{"compound": "WMoAl10", "space_group": "P312", "system": "at p = 4 GPa", "method": "GGA-PBEsol", "near-Fermi-level density of states (DOS, window half-width ≈ 0.4 eV) [states/eV per atom]": 0.184}
{"compound": "BiVS4", "space_group": "P-6m2", "system": "ferromagnetic order", "method": "GGA-PBE", "near-Fermi-level density of states (DOS, window half-width ≈ 0.4 eV) [states/eV per atom]": 0.685, "spin polarization P close to the Fermi level [%]": -10.34, "largest local spin magnetic moment μ_spin [μ_B]": 0.650}
{"compound": "Ta2WCo9", "space_group": "R3m", "method": "GGA-PBEsol", "near-Fermi-level density of states (DOS, window half-width ≈ 0.4 eV) [states/eV per atom]": 0.973}
{"compound": "Fe6AgSn4", "space_group": "R-3m", "method": "WC", "near-Fermi-level density of states (DOS, window half-width ≈ 0.4 eV) [states/eV per atom]": 0.678, "spin polarization P close to the Fermi level [%]": -31.38, "largest local spin magnetic moment μ_spin [μ_B]": 2.099}